r²SCAN+rVV10 run on Sn₂PBr [#166] finished: bulk modulus = 46 GPa
r2SCAN run on Ca₇Pt₃ [#186] finished: bulk modulus = 37 GPa
r2SCAN run on InHf₄S₈ [#166] finished: bulk modulus = 26 GPa
r2SCAN run on La₇O₇(O₃)(O₂)₃ [#8] finished: bulk modulus = 91 GPa
r²SCAN+rVV10 run on Cs₇SiAs₇S₁₅ [#1] finished: bulk modulus = 13 GPa
r²SCAN+rVV10 run on HgSnAs2 [P-4m2] finished: bulk modulus = 57 GPa
r2SCAN run on TaAsS₂ [#164] finished: bulk modulus = 35 GPa
r2SCAN run on YPd₂In [#139] finished: bulk modulus = 112 GPa